First-principles data

Compound  System  Theory  Remark  Thermochemical threshold at 0 K [eV]
gas-phase ion-pair dissociation e⁻ + MnOBr2 → MnBr2⁺ + O⁻ + e⁻  -  r2SCAN-D4//ωB97X-D3(BJ)  not checked against measurements  11.88
the gas-phase dissociative electron attachment e⁻ + TaCl2(NH2) → TaCl2⁻ + NH2  -  CCSD(T)//ωB97X-D3(BJ)  not checked against measurements; a ground state's spin is unsure  2.77
the gas-phase dissociative electron attachment e⁻ + SeMe(SiH3) → Se(SiH3) + CH3⁻  -  B2GP-PLYP-D3(BJ)//ωB97X-D3(BJ)  not checked against measurements  2.63
gas-phase ion-pair formation e⁻ + GeMeCl → GeCl⁺ + CH3⁻ + e⁻  -  ωB97M-V//ωB97X-D3(BJ)  not checked against measurements  9.97
gas-phase ion-pair formation e⁻ + IrCp(chd) → Ir(chd)⁺ + Cp⁻ + e⁻  chd: 1,3-cyclohexadiene  PBE0-D3(BJ)//ωB97X-D3(BJ)  not checked against measurements  9.74
gas-phase ion-pair dissociation e⁻ + GeHFCl → GeFCl⁺ + H⁻ + e⁻  -  PBE0-D3(BJ)//ωB97X-D3(BJ)  not checked against measurements  11.21
the gas-phase ion-pair formation e⁻ + ZrCl2Br → ZrCl2⁺ + Br⁻ + e⁻  -  PBE0-D3(BJ)//ωB97X-D3(BJ)  not checked against measurements  8.52
gas-phase dissociative ionization e⁻ + Cu(allyl)2 → Cu(allyl)⁺ + allyl + 2 e⁻  -  B2GP-PLYP-D3(BJ)//ωB97X-D3(BJ)  not checked against measurements  8.81
gas-phase EI fragmentation CuCl(C2H4) + e⁻ → [Cu(C2H4)]⁺ + Cl + 2e⁻  -  CCSD(T)//ωB97X-D3(BJ)  not checked against measurements  11.12
gas-phase dissociative electron attachment e⁻ + AlCl2(OMe) → AlCl(OMe)⁻ + Cl  -  CCSD(T)//ωB97X-D3(BJ)  not checked against measurements  3.07
gas-phase dissociative electron attachment e⁻ + AlH(OSiMe3) → Al(OSiMe3) + H⁻  -  CCSD(T)//ωB97X-D3(BJ)  not checked against measurements  0.70
gas-phase ion-pair formation e⁻ + BMe(NH2) → B(NH2)⁺ + CH3⁻ + e⁻  -  B2GP-PLYP-D3(BJ)//ωB97X-D3(BJ)  not checked against measurements  11.85
electron-impact ion-pair formation from gas-phase InF(NH2) yielding InF⁺ and NH2⁻  -  PBE0-D3(BJ)//ωB97X-D3(BJ)  not checked against measurements  10.20
gas-phase EI fragmentation OsBr3 + e⁻ → [OsBr2]⁺ + Br + 2e⁻  -  ωB97M-V//ωB97X-D3(BJ)  not checked against measurements  11.60
the gas-phase ion-pair formation e⁻ + Ta(NtBu)(NEt2)3 → Ta(NEt2)3⁺ + NtBu⁻ + e⁻  -  r2SCAN-D4//ωB97X-D3(BJ)  not checked against measurements  10.32
gas-phase dissociative ionization e⁻ + Ga(MeCp)Me2 → Ga(MeCp)Me⁺ + CH3 + 2 e⁻  -  PBE0-D3(BJ)//ωB97X-D3(BJ)  not checked against measurements  8.28
AlHF⁻ formation by electron attachment to gas-phase AlHF2 with loss of a neutral fluorine atom  -  r2SCAN-D4//ωB97X-D3(BJ)  not checked against measurements  5.48
the gas-phase dissociative electron attachment e⁻ + SnMe3(OiPr) → SnMe2(OiPr) + CH3⁻  -  PBE0-D3(BJ)//ωB97X-D3(BJ)  not checked against measurements  2.89
gas-phase dissociative electron attachment e⁻ + AlCpH2 → AlH2 + Cp⁻  -  ωB97M-V//ωB97X-D3(BJ)  not checked against measurements  1.72
the gas-phase dissociative ionization e⁻ + HfF3(NH3) → HfF2(NH3)⁺ + F + 2 e⁻  -  CCSD(T)//ωB97X-D3(BJ)  not checked against measurements  12.70
gas-phase dissociative electron attachment e⁻ + SnH(NMe2)2 → Sn(NMe2)2 + H⁻  -  r2SCAN-D4//ωB97X-D3(BJ)  not checked against measurements  0.62
gas-phase dissociative ionization e⁻ + Mo(NtBu)2(OH)2 → Mo(NtBu)(OH)2⁺ + NtBu + 2 e⁻  -  ωB97M-V//ωB97X-D3(BJ)  not checked against measurements  11.17
the gas-phase dissociative ionization e⁻ + AlMePh → AlMe + Ph⁺ + 2 e⁻  -  ωB97M-V//ωB97X-D3(BJ)  not checked against measurements  10.28
the gas-phase dissociative ionization e⁻ + AlCl(OEt) → AlCl⁺ + OEt + 2 e⁻  -  ωB97M-V//ωB97X-D3(BJ)  not checked against measurements; a structure keeps a stray imaginary mode  11.84
the gas-phase dissociative ionization e⁻ + BH(NH2) → B(NH2) + H⁺ + 2 e⁻  -  r2SCAN-D4//ωB97X-D3(BJ)  not checked against measurements  16.89
gas-phase ion-pair formation e⁻ + AsH2(iPr) → AsH(iPr)⁺ (rearranged) + H⁻ + e⁻  -  PBE0-D3(BJ)//ωB97X-D3(BJ)  not checked against measurements  10.14
appearance of Ta⁺ from gas-phase TaS under electron impact (co-products: S + 2 e⁻)  -  PBE0-D3(BJ)//ωB97X-D3(BJ)  not checked against measurements; a ground state's spin is unsure; an atom's spin-orbit lowering may be too small  12.83
gas-phase dissociative electron attachment e⁻ + MoOCl(OiPr) → MoCl(OiPr) + O⁻  -  ωB97M-V//ωB97X-D3(BJ)  not checked against measurements  5.16
gas-phase dissociative ionization e⁻ + SiCpF2 → SiF2 + Cp⁺ + 2 e⁻  -  B2GP-PLYP-D3(BJ)//ωB97X-D3(BJ)  not checked against measurements  9.28
gas-phase ion-pair formation e⁻ + Rh(EtCp)(CO) → Rh(CO)⁺ + EtCp⁻ + e⁻  -  PBE0-D3(BJ)//ωB97X-D3(BJ)  not checked against measurements; a ground state's spin is unsure  9.11
electron-impact ion-pair formation from gas-phase Sb(OH)2 yielding Sb(OH)⁺ and OH⁻  -  ωB97M-V//ωB97X-D3(BJ)  not checked against measurements  9.62
gas-phase dissociative electron attachment e⁻ + Ge(NHMe)4 → Ge(NHMe)3 + NHMe⁻  -  ωB97M-V//ωB97X-D3(BJ)  not checked against measurements  3.04